At the r2SCAN+rVV10 level, 6-atom Sn cluster on H-passivated Si(111) with one H per surface Si atom (lowest form found, unreacted with the surface) (remark: this method missed its lab check; the intact adatom is only metastable) shows a binding energy per atom against isolated adatoms (positive if bound) of 1.95 eV.